Calculated properties

compound  space group  case  method  remark  result
Y₂IrNiB₂N₂  P4̄m2, no. 115  -  HSE06  -  density of states within about 0.2 eV of the Fermi level 0.274 states/eV per atom
ilmenite-type MnNiO3  R-3  -  PET-OMat-S (machine-learned potential)  -  lowest optical phonon at the zone centre (negative if imaginary) 181.2 cm⁻¹
ordered Ga₀.₄Al₀.₆N  R3m, no. 160  -  r²SCAN  -  lattice constant a 3.128 Å; lattice constant c 38.31 Å; density 4.458 g/cm³; mean distance to the nearest neighbour 1.899 Å; shortest distance from Al to its first shell of neighbours 1.882 Å; longest distance from Al to its first shell of neighbours 1.907 Å
LaTiBN  P4/nmm, no. 129  -  LDA  doubtful  formation energy -0.95 eV per atom
BaScMg₂In₂  P3̄m1, no. 164  -  HSE06  -  density of states within about 0.2 eV of the Fermi level 0.526 states/eV per atom; shear modulus (Hill average) 27.14 GPa; Young's modulus (Hill average) 65.90 GPa; elastic constant C11 87.67 GPa; elastic constant C12 29.13 GPa; elastic constant C13 13.79 GPa
ZnHfO₃  Amm2, no. 38  -  MACE-MPA-0 (machine-learned potential)  without LO-TO splitting  highest zone-center phonon frequency 731 cm⁻¹
MoRu₇  Fmm2, no. 42  -  r2SCAN+D3(BJ)  -  density of states within about 0.2 eV of the Fermi level 0.731 states/eV per atom
SiGe  Amm2  +1.5% shear strain between [100] and [001]  HSE06  -  lowest optical phonon at the zone centre (negative if imaginary) 75.66 cm⁻¹
MgCd₄SSe₄  R3m, no. 160  -  PET-OMAD-S (machine-learned potential)  -  volume 27.0 Å³ per atom
CdZn₂In₂O₆  R3m, no. 160  -  r²SCAN  -  volume 13.4 Å³ per atom
InAl3As4  Amm2  -  r2SCAN+D4  -  volume 23.9 Å³ per atom
RuRhGa₂  P4/mmm, no. 123  in the RuRhAl₂ lattice  r²SCAN  -  mean distance to the nearest neighbour 2.578 Å; mean distance from the Ga site to its 8 nearest neighbours 2.578 Å
RbKCaH₄  I4mm, no. 107  shear strain of +1.8% between the [001] and [100] directions  PBEsol  -  lowest optical phonon at the zone centre (negative if imaginary) 65.26 cm⁻¹; mean electronic relative permittivity 3.071; long-wavelength refractive index (mean over directions) 1.752
ordered Ge₀.₅Si₀.₅C  P6̄m2, no. 187  [11̄00] axis strained uniaxially by +1%  GFN1-xTB (tight binding)  doubtful: it relaxed to a cell whose proportions differ from the given one's by over 8%  calculated band gap 1.99 eV
Ga₂Se₂S  Cm, no. 8  (100) plane strained biaxially by -1.5%  r2SCAN+D3(BJ)  -  lattice constant a 19.41 Å; lattice constant b 3.696 Å; lattice constant c 6.060 Å; density 5.034 g/cm³; mean distance to the nearest neighbour 2.365 Å; shortest distance from S to its first shell of neighbours 2.283 Å
InGaBP₃  P3m1, no. 156  [0001] axis strained uniaxially by -1%  HSE06  -  calculated band gap 0.89 eV
In4AsP3  Pm-3m  +2% uniaxial strain along [110], other dimensions held  r²SCAN  -  lowest optical phonon at the zone centre (negative if imaginary) 43.30 cm⁻¹
MoBr3  R-3c  -  HSE06  not the ground state; doubtful: two programs disagree under PBEsol  net magnetic moment 0.75 μB per atom
Ti₂PtN  R3̄m, no. 166  in the Ti₂RhN lattice  r²SCAN  -  lowest optical phonon at the zone centre (negative if imaginary) 110.8 cm⁻¹; resistivity from phonons at 300 K (in the basal plane) 15.95 μΩ cm; resistivity from phonons at 300 K (along c) 74.05 μΩ cm; electron-phonon coupling constant λ 0.408; electrons' mean free path at 300 K 6.052 nm
Sn₂TiSe₄S₂  C2/m, no. 12  -  rVV10  -  formation energy -0.60 eV per atom
Hf₂TiSi₆  C222, no. 21  -  SevenNet-0 (machine-learned potential)  -  lowest optical phonon at the zone centre (negative if imaginary) 87.97 cm⁻¹
CaSrSb  I4/mmm, no. 139  -  r²SCAN  -  formation energy -0.97 eV per atom
Ge₃Se₄O₂  P1, no. 1  (010) plane strained biaxially by -2.4%  r²SCAN  -  volume 22.6 Å³ per atom
Pt₂SSeTe₂  Cm, no. 8  -  optPBE-vdW  -  volume 23.0 Å³ per atom
HfSi2GeO8  Cmm2  -  MACE-MPA-0 (machine-learned potential)  without LO-TO splitting  highest zone-center phonon frequency 894 cm⁻¹
Cs₂BaSrBi₂  P4̄m2, no. 115  -  PBE0+SOC  -  volume 53.3 Å³ per atom
Sn3Si2  Imm2  +1% uniaxial strain along [010]  PBEsol  without LO-TO splitting  highest zone-center phonon frequency 376 cm⁻¹
Mg2BeTe3  Cc  -  r²SCAN  -  hole mass (harmonic mean over directions) 0.450 m_e
YHfSbO₆  P312, no. 149  -  r²SCAN  -  formation energy -2.95 eV per atom
Y₂ScInN₄  Cmmm, no. 65  under uniaxial strain of -3% in the [010] direction, other dimensions fixed  SevenNet-l3i5 (machine-learned potential)  -  lowest optical phonon at the zone centre (negative if imaginary) 105.6 cm⁻¹
LiNaHgF₆  P312, no. 149  -  r2SCAN+SOC  -  volume 12.6 Å³ per atom
Na₂HgCl₄  Cmmm, no. 65  -  PBEsol  -  elastic Debye temperature 178.7 K